1. reaction RhCp(CO)2* → Rh(CO)2* + (Cp)* on Rh(111) precovered with 3.8 NH per nm², lateral cell area: 1.57 nm²: rev-vdW-DF2 (remark: DFT didn't follow the whole path) TS Rh···C distance (bond cleavage) 2.49 Å, magnitude of the imaginary vibrational wavenumber at the saddle point, slab kept rigid 134 cm^-1, net charge on the adsorbate at the saddle point (Bader partitioning) -0.57 e, ZPE(TS) − ZPE(reactant state) -0.12 eV
2. Mg-doped, O-deficient anatase TiO2 (1 Mg_Ti + 1 V_O in 8 f.u.), lowest-energy ordering found, mechanically free, monoclinic Cm, ideal anatase axes chosen so that a ≤ b: DFT (PBEsol) (remark: not checked against measurements; the anatase cell is probably only metastable) unit-cell dimension a 3.729 Å, unit-cell edge length b 3.878 Å, c-axis lattice constant 9.826 Å, V/Z 35.51 Å³, maximum absolute deviation of the lattice angles α, β, γ from 90° 1.6 degrees
3. aqueous conversion of [NbO(C6H5O2)(OH)2(H2O)] (distorted octahedral, singlet, ligand bound by 1 phenolic O and 1 phenolic OH, protonated at coordinated phenolic O) to [Nb(C6H4O2)(OH)3(H2O)] (octahedral, singlet, ligand bound by 2 phenolic O), balanced by liquid water; ligand, in any protonation state: catecholate: PBE0-D3(BJ)/SMD//B3LYP-D4 with no outer waters (remark: not checked against measurements) ΔG° at 25 °C -11.8 kJ mol⁻¹
4. Pca21-phase Hf0.5Zr0.5O2 doped with 3.12% La and 3.12% Y (cation-site basis) and containing 1.56% compensating O vacancies (O-site basis), zero external stress, single Hf15Zr15LaYO63 SQS cell, concerted ferroelectric switching via tetragonal geometry: r2SCAN meta-GGA (remark: not checked against measurements) energy barrier for polarization reversal 54.8 meV per formula unit, total energy change on polarization reversal with the dopant configuration frozen 28.6 meV per formula unit, c-axis spontaneous polarization, half the polarization change on switching 46.3 μC/cm²
5. Rh(C2H4)2 adsorbed on Al/Rh-terminated RhAl(110): optB88-vdW//rev-vdW-DF2 (remark: the same calculation in rev-vdW-DF2 missed its lab check) formation energy E_f with respect to solid rhodium and gaseous CH4 and H2 3.12 eV
6. polar Pca2₁ phase of HfO2 with 3.12 cat.% Ba and compensating vacancies on 1.56% of O sites, (111) film, equibiaxial strain 0%, one SQS realization (Hf31BaO63), lowest unconstrained path found for polarization switching in 32 f.u.: r²SCAN+rVV10 (remark: not checked against measurements) energy barrier for polarization reversal 51.7 meV per formula unit
7. Li+Ga co-substituted ZnO in the zinc blende structure (cation site fractions: Li 4.17%, Ga 4.17%), σ = 0, single SQS configuration, Zn44Li2Ga2O48: HSE06 on r²SCAN+rVV10 geometries (remark: not checked against measurements) ΔE vs. wurtzite (B4) 30.9 meV per formula unit
8. gaseous TiF4(OMe2): PBE0-D3(BJ) electric dipole moment 4.84 D, HOMO energy level -9.10 eV, calculated ΔE_HOMO-LUMO 6.73 eV, zero point energy 241.8 kJ mol⁻¹, S°(298 K) 427 J/(mol K), harmonic frequency of the strongest IR band 768 cm^-1
9. clean (100) surface of silicon with p(2×2) ordering of buckled dimers, Sn atom (bonded to 4 N) of intact adsorbed Sn(NMe2)4, θ = 0.85 nm⁻²: PBEsol ΔSCF on r²SCAN+rVV10 geometries (remark: not checked against measurements; at best metastable, as a reacted form is lower; less sure, as electrons probably drifted into a level that the hole pulls down) core-level Sn 3d5/2 binding-energy shift (relative to Sn bonded to 4 N in gaseous Sn(NMe2)4) -0.08 eV
10. reaction Ru(Me-amd)2(CO)2* → Ru(Me-amd)2(CO)* + CO* on Ru(0001) precovered with 12.6 Si per nm², 1.59 nm² cell, Me-amd: N,N'-dimethylacetamidinate: harmonic transition-state theory on optB88-vdW//rev-vdW-DF2 (remark: the same calculation in rev-vdW-DF2 missed its lab check on clean surfaces' barriers; the surface itself rearranges; an adsorbed state may be short-lived; the layer has a lower arrangement that the search missed; the layer rearranges into a lower form than its reference; the search may have missed a lower arrangement of the layer; DFT didn't follow the whole path; may be too fast, as any rise to the separated fragments isn't counted) lg(k_fwd/s⁻¹) at 200 °C 4.2, lg(k_fwd/s⁻¹) at 300 °C 5.2, lg(k_fwd/s⁻¹) at 400 °C 5.8
11. amorphous SiO2 of low density, reaction Si-O + HF → Si-F + H-O of one molecule with one Si-O bond, lowest found in a search over such bonds: r²SCAN+rVV10 (remark: this method missed its lab check on reaction energies; the glass is a bond-switching model) overall reaction energy from the free gas molecule and guest-free glass to the product (negative if downhill) -0.91 eV
12. melt-quenched amorphous InGaZnO4 (quench rate 3 K/ps), O atom (bonded to 1 In, 2 Ga and 1 Zn; 3.53 Å from the defect) at interstitial H (charge -1; as a hydroxyl; nearest metals Ga at 2.4 Å, Ga at 2.5 Å, Zn at 2.5 Å, Ga at 2.8 Å and In at 2.8 Å): r2SCAN meta-GGA (remark: not checked against measurements; a learned potential made the glass; the structure isn't a minimum in HSE06; metals trap two of the electrons, and in HSE06 such forms are almost never as stable as charge +1; includes a lasting rearrangement of the glass; without the cell's charged background, about 0.2 eV higher per unit of positive charge; with the core hole its sign may differ) initial-state O 1s core-level shift (CLS) from the mean O binding energy in the defect-free film 0.16 eV, initial-state ΔBE(O 1s) vs. the same atom without the defect -0.13 eV
13. Ni(111) surface with adsorbed single Ni atoms, lateral cell area: 0.85 nm²: r²SCAN+rVV10//rev-vdW-DF2 (remark: not checked against measurements; lies above a mixture of thinner and denser layers in rev-vdW-DF2) E_form per adsorbate (mean, 4.7 nm⁻², μ_Ni = bulk Ni) 0.77 eV, E_form per adsorbate (mean, 7.1 nm⁻², μ_Ni = bulk Ni) 0.60 eV, E_form per adsorbate (mean, 9.4 nm⁻², μ_Ni = bulk Ni) 0.42 eV, E_form per adsorbate (mean, 11.8 nm⁻², μ_Ni = bulk Ni) 0.35 eV, E_form per adsorbate (mean, 14.2 nm⁻², μ_Ni = bulk Ni) 0.23 eV, E_form per adsorbate (mean, 16.5 nm⁻², μ_Ni = bulk Ni) 0.12 eV
14. monoclinic ZrO2 (P21/c), vacancy on O's site, fourfold O site, charge +2, no free-carrier scattering, averaged over directions: PBEsol (partly with r²SCAN force constants) + T-matrix and Boltzmann transport (remark: the same calculation in r2SCAN missed its lab check on dopants that give free carriers; the defect's scattering is probably a little low; the host's anharmonic force constants fit less well than usual; a lower structure may have been missed; this charge state may not be the stable one) lattice thermal conductivity at 300 K for a defect concentration of 1 × 10¹⁷ cm⁻³ 10.7 W/(m·K), 300 K lattice thermal conductivity at a defect density of 1E18 cm-3 10.7 W/(m·K), lattice thermal conductivity κ_l (300 K, 1e19 defects/cm³) 10.5 W/(m·K), lattice contribution to the thermal conductivity at 300 K with 1 × 10²⁰ defects per cm³ 8.94 W/(m·K), lattice part of the thermal conductivity at 300 K with 1 × 10²¹ defects per cm³ 5.13 W/(m·K)
15. gas-phase NH2⁺ formation via e⁻ + InH(NH2) → InH + NH2⁺ + 2e⁻: ωB97M-V//ωB97X-D3(BJ) (remark: not checked against measurements) thermochemical onset at 0 K 12.76 eV
16. gas-phase dissociative ionization e⁻ + Ru(Me-amd)(CO)2 → Ru(Me-amd)(CO) + CO⁺ + 2 e⁻, Me-amd: N,N'-dimethylacetamidinato: B2GP-PLYP-D3(BJ)//ωB97X-D3(BJ) (remark: not checked against measurements) thermochemical onset at 0 K 16.51 eV